First-principles data

Ca4Ta2O9 [P-3c1]; r²SCAN; net spin moment: 0.0 μB/atom
CsTlBa2V2O8 [P21]; r²SCAN; net spin moment: 0.0 μB/atom
Cs2TlNiO3 [P-1]; r²SCAN+U; net spin moment: 0.0 μB/atom
Ga2TiO5 [Cmcm]; HSE; net spin moment: 0.0 μB/atom
Ag2SnTeS2 [Imm2]; r²SCAN+rVV10; net spin moment: 0.0 μB/atom
MgNi2V2O8 [Cmce]; r²SCAN; net spin moment: 0.0 μB/atom
As2TeS2 [P21]; r²SCAN+rVV10; net spin moment: 0.0 μB/atom
K3Ta2As [Cmcm]; r²SCAN; net spin moment: 0.0 μB/atom
tin ditelluride [P-3m1]; optB86b-vdW; net spin moment: 0.0 μB/atom
Sc3SiO [Pm-3m]; r²SCAN; net spin moment: 0.0 μB/atom
LiWOF4 [P4/n]; r²SCAN+U (remark: the magnetic order is undecided); net spin moment: 0.0 μB/atom
InGa2N3 [Cmc21]; r²SCANh; net spin moment: 0.0 μB/atom
Na3LiCd2Ge2Se8 [P-4]; r²SCAN+rVV10; net spin moment: 0.0 μB/atom
Ac4AsS3 [R-3m]; r²SCAN; net spin moment: 0.0 μB/atom
Rb2Sn4TeCl8 [I4/m]; HSEsol; net spin moment: 0.0 μB/atom
kagome CoSn; r²SCAN; net spin moment: 0.0 μB/atom